Calculated properties

r2SCAN + Boltzmann transport with a constant mean free path gives Ni₂LuGe₂ (I4/mmm) (structure optimized with r2SCAN) (remark: not checked against measurements) a transverse orbital magnetoresistance Δρ/ρ (averaged over three axes, with field times mean free path at 100 T nm) of 0.96 %, a transverse orbital magnetoresistance Δρ/ρ (averaged over three axes, with field times mean free path at 1000 T nm) of 22 %, a longitudinal orbital magnetoresistance Δρ/ρ (averaged over three axes, with field times mean free path at 100 T nm) of 0.48 % and a longitudinal orbital magnetoresistance Δρ/ρ (averaged over three axes, with field times mean free path at 1000 T nm) of 11 %.
HSE06 + Boltzmann transport with a constant mean free path gives Sc3Cu4Ge4 (Immm) (r2SCAN structure, axes a < b < c) (remark: not checked against measurements) a transverse orbital magnetoresistance Δρ/ρ (averaged over three axes, with field times mean free path at 100 T nm) of 1.3 %, a transverse orbital magnetoresistance Δρ/ρ (averaged over three axes, with field times mean free path at 1000 T nm) of 33 %, a longitudinal orbital magnetoresistance Δρ/ρ (averaged over three axes, with field times mean free path at 100 T nm) of 0.44 % and a longitudinal orbital magnetoresistance Δρ/ρ (averaged over three axes, with field times mean free path at 1000 T nm) of 7.6 %.
LAK + Boltzmann transport with a constant mean free path gives AlPtZr (P6̄2m) (structure optimized with r2SCAN) (remark: not checked against measurements) a transverse orbital magnetoresistance Δρ/ρ (averaged over three axes, with field times mean free path at 100 T nm) of 1.0 %, a transverse orbital magnetoresistance Δρ/ρ (averaged over three axes, with field times mean free path at 1000 T nm) of 30 %, a longitudinal orbital magnetoresistance Δρ/ρ (averaged over three axes, with field times mean free path at 100 T nm) of 0.39 % and a longitudinal orbital magnetoresistance Δρ/ρ (averaged over three axes, with field times mean free path at 1000 T nm) of 11 %.
LAK + Boltzmann transport with a constant mean free path gives LuOs2 (P63/mmc) (r2SCAN structure) (remark: not checked against measurements) a transverse orbital magnetoresistance Δρ/ρ (averaged over three axes, with field times mean free path at 100 T nm) of 1.7 %, a transverse orbital magnetoresistance Δρ/ρ (averaged over three axes, with field times mean free path at 1000 T nm) of 45 %, a longitudinal orbital magnetoresistance Δρ/ρ (averaged over three axes, with field times mean free path at 100 T nm) of 0.65 % and a longitudinal orbital magnetoresistance Δρ/ρ (averaged over three axes, with field times mean free path at 1000 T nm) of 14 %.
r2SCAN + Boltzmann transport with a constant mean free path predicts that NiLaC₂ (Amm2) (relaxed using the r2SCAN functional, a the shortest axis and c the longest) (remark: not checked against measurements) has a transverse orbital magnetoresistance Δρ/ρ (averaged over three axes, with field times mean free path at 100 T nm) of 0.39 %, a transverse orbital magnetoresistance Δρ/ρ (averaged over three axes, with field times mean free path at 1000 T nm) of 23 %, a longitudinal orbital magnetoresistance Δρ/ρ (averaged over three axes, with field times mean free path at 100 T nm) of 0.27 % and a longitudinal orbital magnetoresistance Δρ/ρ (averaged over three axes, with field times mean free path at 1000 T nm) of 15 %.
HSE06 + Boltzmann transport with a constant mean free path gives Al₂PdLi (Fm3̄m) (structure optimized with r2SCAN) (remark: not checked against measurements) a transverse orbital magnetoresistance Δρ/ρ (averaged over three axes, with field times mean free path at 100 T nm) of 0.82 %, a transverse orbital magnetoresistance Δρ/ρ (averaged over three axes, with field times mean free path at 1000 T nm) of 19 %, a longitudinal orbital magnetoresistance Δρ/ρ (averaged over three axes, with field times mean free path at 100 T nm) of 0.34 % and a longitudinal orbital magnetoresistance Δρ/ρ (averaged over three axes, with field times mean free path at 1000 T nm) of 14 %.
PBEsol + Boltzmann transport with a constant mean free path predicts that HfSb2 (Pnnm) (r2SCAN structure, axes c < a < b) (remark: not checked against measurements) has a transverse orbital magnetoresistance Δρ/ρ (averaged over three axes, with field times mean free path at 100 T nm) of 4.1 %, a transverse orbital magnetoresistance Δρ/ρ (averaged over three axes, with field times mean free path at 1000 T nm) of 100 %, a longitudinal orbital magnetoresistance Δρ/ρ (averaged over three axes, with field times mean free path at 100 T nm) of 1.3 % and a longitudinal orbital magnetoresistance Δρ/ρ (averaged over three axes, with field times mean free path at 1000 T nm) of 12 %.
LAK + Boltzmann transport with a constant mean free path gives CuLaGe₂ (Cmcm) (crystal structure from r2SCAN, cell edges c, a, b in order of increasing length) (remark: not checked against measurements) a transverse orbital magnetoresistance Δρ/ρ (averaged over three axes, with field times mean free path at 100 T nm) of 4.3 %, a transverse orbital magnetoresistance Δρ/ρ (averaged over three axes, with field times mean free path at 1000 T nm) of 96 %, a longitudinal orbital magnetoresistance Δρ/ρ (averaged over three axes, with field times mean free path at 100 T nm) of 2.6 % and a longitudinal orbital magnetoresistance Δρ/ρ (averaged over three axes, with field times mean free path at 1000 T nm) of 41 %.
HSE06 + Boltzmann transport with a constant mean free path predicts that pašavaite (Pb₂Pd₃Te₂) (relaxed using the r2SCAN functional, a the shortest axis and b the longest) (remark: not checked against measurements) has a transverse orbital magnetoresistance Δρ/ρ (averaged over three axes, with field times mean free path at 100 T nm) of 2.1 %, a transverse orbital magnetoresistance Δρ/ρ (averaged over three axes, with field times mean free path at 1000 T nm) of 61 %, a longitudinal orbital magnetoresistance Δρ/ρ (averaged over three axes, with field times mean free path at 100 T nm) of 1.1 % and a longitudinal orbital magnetoresistance Δρ/ρ (averaged over three axes, with field times mean free path at 1000 T nm) of 16 %.
HSE06 + Boltzmann transport with a constant mean free path gives D022 Al3Ti (I4/mmm) (r2SCAN structure) (remark: not checked against measurements) a transverse orbital magnetoresistance Δρ/ρ (averaged over three axes, with field times mean free path at 100 T nm) of 0.51 %, a transverse orbital magnetoresistance Δρ/ρ (averaged over three axes, with field times mean free path at 1000 T nm) of 22 %, a longitudinal orbital magnetoresistance Δρ/ρ (averaged over three axes, with field times mean free path at 100 T nm) of 0.20 % and a longitudinal orbital magnetoresistance Δρ/ρ (averaged over three axes, with field times mean free path at 1000 T nm) of 8.2 %.
r2SCAN with spin–orbit coupling + Boltzmann transport with a constant mean free path gives tetragonal Nb₅Ge₃ (structure optimized with r2SCAN) (remark: not checked against measurements) a transverse orbital magnetoresistance Δρ/ρ (averaged over three axes, with field times mean free path at 100 T nm) of 3.6 %, a transverse orbital magnetoresistance Δρ/ρ (averaged over three axes, with field times mean free path at 1000 T nm) of 66 %, a longitudinal orbital magnetoresistance Δρ/ρ (averaged over three axes, with field times mean free path at 100 T nm) of 1.2 % and a longitudinal orbital magnetoresistance Δρ/ρ (averaged over three axes, with field times mean free path at 1000 T nm) of 22 %.
r2SCAN + Boltzmann transport with a constant mean free path gives MAX-phase GaV₂C (structure optimized with r2SCAN) (remark: not checked against measurements) a transverse orbital magnetoresistance Δρ/ρ (averaged over three axes, with field times mean free path at 100 T nm) of 0.95 %, a transverse orbital magnetoresistance Δρ/ρ (averaged over three axes, with field times mean free path at 1000 T nm) of 24 %, a longitudinal orbital magnetoresistance Δρ/ρ (averaged over three axes, with field times mean free path at 100 T nm) of 0.46 % and a longitudinal orbital magnetoresistance Δρ/ρ (averaged over three axes, with field times mean free path at 1000 T nm) of 12 %.
r2SCAN with spin–orbit coupling + Boltzmann transport with a constant mean free path predicts that SnCuZr (Pnma) (r²SCAN meta-GGA geometry, axes labelled c, a, b from longest to shortest) (remark: not checked against measurements) has a transverse orbital magnetoresistance Δρ/ρ (averaged over three axes, with field times mean free path at 100 T nm) of 2.0 %, a transverse orbital magnetoresistance Δρ/ρ (averaged over three axes, with field times mean free path at 1000 T nm) of 44 %, a longitudinal orbital magnetoresistance Δρ/ρ (averaged over three axes, with field times mean free path at 100 T nm) of 0.69 % and a longitudinal orbital magnetoresistance Δρ/ρ (averaged over three axes, with field times mean free path at 1000 T nm) of 17 %.
LAK + Boltzmann transport with a constant mean free path predicts that CuLuSi (P6₃/mmc) (structure optimized with r2SCAN) (remark: not checked against measurements) has a transverse orbital magnetoresistance Δρ/ρ (averaged over three axes, with field times mean free path at 100 T nm) of 1.8 %, a transverse orbital magnetoresistance Δρ/ρ (averaged over three axes, with field times mean free path at 1000 T nm) of 66 %, a longitudinal orbital magnetoresistance Δρ/ρ (averaged over three axes, with field times mean free path at 100 T nm) of 0.35 % and a longitudinal orbital magnetoresistance Δρ/ρ (averaged over three axes, with field times mean free path at 1000 T nm) of 7.5 %.
PBEsol + Boltzmann transport with a constant mean free path gives L12 Rh₃V (structure optimized with r2SCAN) (remark: not checked against measurements) a transverse orbital magnetoresistance Δρ/ρ (averaged over three axes, with field times mean free path at 100 T nm) of 0.49 %, a transverse orbital magnetoresistance Δρ/ρ (averaged over three axes, with field times mean free path at 1000 T nm) of 24 %, a longitudinal orbital magnetoresistance Δρ/ρ (averaged over three axes, with field times mean free path at 100 T nm) of 0.10 % and a longitudinal orbital magnetoresistance Δρ/ρ (averaged over three axes, with field times mean free path at 1000 T nm) of 2.4 %.
r2SCAN with spin–orbit coupling + Boltzmann transport with a constant mean free path gives NiTaGe (Pnma) (r²SCAN meta-GGA geometry, axes labelled c, a, b from longest to shortest) (remark: not checked against measurements) a transverse orbital magnetoresistance Δρ/ρ (averaged over three axes, with field times mean free path at 100 T nm) of 2.2 %, a transverse orbital magnetoresistance Δρ/ρ (averaged over three axes, with field times mean free path at 1000 T nm) of 49 %, a longitudinal orbital magnetoresistance Δρ/ρ (averaged over three axes, with field times mean free path at 100 T nm) of 0.71 % and a longitudinal orbital magnetoresistance Δρ/ρ (averaged over three axes, with field times mean free path at 1000 T nm) of 14 %.
HSE06 + Boltzmann transport with a constant mean free path gives Heusler Ni2TiGa (Fm-3m) (r2SCAN structure) (remark: not checked against measurements; the lattice has imaginary phonons at 295 K in one or more functionals) a transverse orbital magnetoresistance Δρ/ρ (averaged over three axes, with field times mean free path at 100 T nm) of 1.4 %, a transverse orbital magnetoresistance Δρ/ρ (averaged over three axes, with field times mean free path at 1000 T nm) of 33 %, a longitudinal orbital magnetoresistance Δρ/ρ (averaged over three axes, with field times mean free path at 100 T nm) of 0.95 % and a longitudinal orbital magnetoresistance Δρ/ρ (averaged over three axes, with field times mean free path at 1000 T nm) of 13 %.
PBEsol + Boltzmann transport with a constant mean free path gives In₄Sr (I4/mmm) (structure optimized with r2SCAN) (remark: not checked against measurements) a transverse orbital magnetoresistance Δρ/ρ (averaged over three axes, with field times mean free path at 100 T nm) of 6.2 %, a transverse orbital magnetoresistance Δρ/ρ (averaged over three axes, with field times mean free path at 1000 T nm) of 100 %, a longitudinal orbital magnetoresistance Δρ/ρ (averaged over three axes, with field times mean free path at 100 T nm) of 3.1 % and a longitudinal orbital magnetoresistance Δρ/ρ (averaged over three axes, with field times mean free path at 1000 T nm) of 34 %.
PBEsol + Boltzmann transport with a constant mean free path predicts that ZnNaSb (P4/nmm) (structure optimized with r2SCAN) (remark: not checked against measurements; it has a gap, or nearly one, in some functional, so may be no metal) has a transverse orbital magnetoresistance Δρ/ρ (averaged over three axes, with field times mean free path at 100 T nm) of 6.2 %, a transverse orbital magnetoresistance Δρ/ρ (averaged over three axes, with field times mean free path at 1000 T nm) of 140 %, a longitudinal orbital magnetoresistance Δρ/ρ (averaged over three axes, with field times mean free path at 100 T nm) of 2.2 % and a longitudinal orbital magnetoresistance Δρ/ρ (averaged over three axes, with field times mean free path at 1000 T nm) of 16 %.
r2SCAN + Boltzmann transport with a constant mean free path predicts that hexagonal ReB₂ (P6₃/mmc) (structure optimized with r2SCAN) (remark: not checked against measurements) has a transverse orbital magnetoresistance Δρ/ρ (averaged over three axes, with field times mean free path at 100 T nm) of 0.15 %, a transverse orbital magnetoresistance Δρ/ρ (averaged over three axes, with field times mean free path at 1000 T nm) of 7.6 %, a longitudinal orbital magnetoresistance Δρ/ρ (averaged over three axes, with field times mean free path at 100 T nm) of 0.063 % and a longitudinal orbital magnetoresistance Δρ/ρ (averaged over three axes, with field times mean free path at 1000 T nm) of 3.6 %.
PBEsol + Boltzmann transport with a constant mean free path gives ordered Zr₀.₅Ti₀.₅Te₂ (P2/m) (r2SCAN-relaxed structure, b < c < a) (remark: not checked against measurements; without dispersion, so weakly bound layers or chains may lie too far apart) a transverse orbital magnetoresistance Δρ/ρ (averaged over three axes, with field times mean free path at 100 T nm) of 5.0 %, a transverse orbital magnetoresistance Δρ/ρ (averaged over three axes, with field times mean free path at 1000 T nm) of 110 %, a longitudinal orbital magnetoresistance Δρ/ρ (averaged over three axes, with field times mean free path at 100 T nm) of 1.6 % and a longitudinal orbital magnetoresistance Δρ/ρ (averaged over three axes, with field times mean free path at 1000 T nm) of 20 %.
LAK + Boltzmann transport with a constant mean free path gives rocksalt HfC (Fm3̄m) (structure optimized with r2SCAN) (remark: not checked against measurements) a transverse orbital magnetoresistance Δρ/ρ (averaged over three axes, with field times mean free path at 100 T nm) of 1.2 %, a transverse orbital magnetoresistance Δρ/ρ (averaged over three axes, with field times mean free path at 1000 T nm) of 55 %, a longitudinal orbital magnetoresistance Δρ/ρ (averaged over three axes, with field times mean free path at 100 T nm) of 0.092 % and a longitudinal orbital magnetoresistance Δρ/ρ (averaged over three axes, with field times mean free path at 1000 T nm) of 1.9 %.
HSE06 + Boltzmann transport with a constant mean free path predicts that Al₄Pt₄Ba₃ (Cmcm) (r²SCAN meta-GGA geometry, axes labelled c, a, b from longest to shortest) (remark: not checked against measurements) has a transverse orbital magnetoresistance Δρ/ρ (averaged over three axes, with field times mean free path at 100 T nm) of 4.2 %, a transverse orbital magnetoresistance Δρ/ρ (averaged over three axes, with field times mean free path at 1000 T nm) of 78 %, a longitudinal orbital magnetoresistance Δρ/ρ (averaged over three axes, with field times mean free path at 100 T nm) of 1.8 % and a longitudinal orbital magnetoresistance Δρ/ρ (averaged over three axes, with field times mean free path at 1000 T nm) of 26 %.
LAK + Boltzmann transport with a constant mean free path predicts that Ir₂YSi₂ (I4/mmm) (structure optimized with r2SCAN) (remark: not checked against measurements) has a transverse orbital magnetoresistance Δρ/ρ (averaged over three axes, with field times mean free path at 100 T nm) of 0.42 %, a transverse orbital magnetoresistance Δρ/ρ (averaged over three axes, with field times mean free path at 1000 T nm) of 16 %, a longitudinal orbital magnetoresistance Δρ/ρ (averaged over three axes, with field times mean free path at 100 T nm) of 0.25 % and a longitudinal orbital magnetoresistance Δρ/ρ (averaged over three axes, with field times mean free path at 1000 T nm) of 11 %.
r2SCAN + Boltzmann transport with a constant mean free path predicts that IrY₃ (Pnma) (crystal structure from r2SCAN, cell edges c, a, b in order of increasing length) (remark: not checked against measurements) has a transverse orbital magnetoresistance Δρ/ρ (averaged over three axes, with field times mean free path at 100 T nm) of 4.8 %, a transverse orbital magnetoresistance Δρ/ρ (averaged over three axes, with field times mean free path at 1000 T nm) of 100 %, a longitudinal orbital magnetoresistance Δρ/ρ (averaged over three axes, with field times mean free path at 100 T nm) of 2.2 % and a longitudinal orbital magnetoresistance Δρ/ρ (averaged over three axes, with field times mean free path at 1000 T nm) of 33 %.
LAK + Boltzmann transport with a constant mean free path gives Ga₂Rh₃La (P6/mmm) (structure optimized with r2SCAN) (remark: not checked against measurements) a transverse orbital magnetoresistance Δρ/ρ (averaged over three axes, with field times mean free path at 100 T nm) of 1.3 %, a transverse orbital magnetoresistance Δρ/ρ (averaged over three axes, with field times mean free path at 1000 T nm) of 28 %, a longitudinal orbital magnetoresistance Δρ/ρ (averaged over three axes, with field times mean free path at 100 T nm) of 0.71 % and a longitudinal orbital magnetoresistance Δρ/ρ (averaged over three axes, with field times mean free path at 1000 T nm) of 12 %.
r2SCAN with spin–orbit coupling + Boltzmann transport with a constant mean free path gives Ir₃HfB₄ (P6₃/m) (structure optimized with r2SCAN) (remark: not checked against measurements) a transverse orbital magnetoresistance Δρ/ρ (averaged over three axes, with field times mean free path at 100 T nm) of 0.87 %, a transverse orbital magnetoresistance Δρ/ρ (averaged over three axes, with field times mean free path at 1000 T nm) of 30 %, a longitudinal orbital magnetoresistance Δρ/ρ (averaged over three axes, with field times mean free path at 100 T nm) of 0.48 % and a longitudinal orbital magnetoresistance Δρ/ρ (averaged over three axes, with field times mean free path at 1000 T nm) of 17 %.
LAK + Boltzmann transport with a constant mean free path predicts that RhLaAs (I4₁md) (structure optimized with r2SCAN) (remark: not checked against measurements) has a transverse orbital magnetoresistance Δρ/ρ (averaged over three axes, with field times mean free path at 100 T nm) of 1.4 %, a transverse orbital magnetoresistance Δρ/ρ (averaged over three axes, with field times mean free path at 1000 T nm) of 40 %, a longitudinal orbital magnetoresistance Δρ/ρ (averaged over three axes, with field times mean free path at 100 T nm) of 0.39 % and a longitudinal orbital magnetoresistance Δρ/ρ (averaged over three axes, with field times mean free path at 1000 T nm) of 10 %.
LAK + Boltzmann transport with a constant mean free path gives Ga₂InAu₂ (P6₃/mmc) (structure optimized with r2SCAN) (remark: not checked against measurements) a transverse orbital magnetoresistance Δρ/ρ (averaged over three axes, with field times mean free path at 100 T nm) of 1.7 %, a transverse orbital magnetoresistance Δρ/ρ (averaged over three axes, with field times mean free path at 1000 T nm) of 39 %, a longitudinal orbital magnetoresistance Δρ/ρ (averaged over three axes, with field times mean free path at 100 T nm) of 0.54 % and a longitudinal orbital magnetoresistance Δρ/ρ (averaged over three axes, with field times mean free path at 1000 T nm) of 9.9 %.
PBEsol + Boltzmann transport with a constant mean free path predicts that Mo₂Hf (P6₃/mmc) (structure optimized with r2SCAN) (remark: not checked against measurements) has a transverse orbital magnetoresistance Δρ/ρ (averaged over three axes, with field times mean free path at 100 T nm) of 1.9 %, a transverse orbital magnetoresistance Δρ/ρ (averaged over three axes, with field times mean free path at 1000 T nm) of 45 %, a longitudinal orbital magnetoresistance Δρ/ρ (averaged over three axes, with field times mean free path at 100 T nm) of 0.58 % and a longitudinal orbital magnetoresistance Δρ/ρ (averaged over three axes, with field times mean free path at 1000 T nm) of 7.3 %.
HSE06 + Boltzmann transport with a constant mean free path predicts that Hg₇K₂ (P3̄m1) (structure optimized with r2SCAN) (remark: not checked against measurements) has a transverse orbital magnetoresistance Δρ/ρ (averaged over three axes, with field times mean free path at 100 T nm) of 3.1 %, a transverse orbital magnetoresistance Δρ/ρ (averaged over three axes, with field times mean free path at 1000 T nm) of 69 %, a longitudinal orbital magnetoresistance Δρ/ρ (averaged over three axes, with field times mean free path at 100 T nm) of 1.3 % and a longitudinal orbital magnetoresistance Δρ/ρ (averaged over three axes, with field times mean free path at 1000 T nm) of 21 %.
r2SCAN with spin–orbit coupling + Boltzmann transport with a constant mean free path predicts that BaSi (Cmcm) (r2SCAN structure, axes c < a < b) (remark: not checked against measurements) has a transverse orbital magnetoresistance Δρ/ρ (averaged over three axes, with field times mean free path at 100 T nm) of 2.3 %, a transverse orbital magnetoresistance Δρ/ρ (averaged over three axes, with field times mean free path at 1000 T nm) of 110 %, a longitudinal orbital magnetoresistance Δρ/ρ (averaged over three axes, with field times mean free path at 100 T nm) of 0.28 % and a longitudinal orbital magnetoresistance Δρ/ρ (averaged over three axes, with field times mean free path at 1000 T nm) of 4.0 %.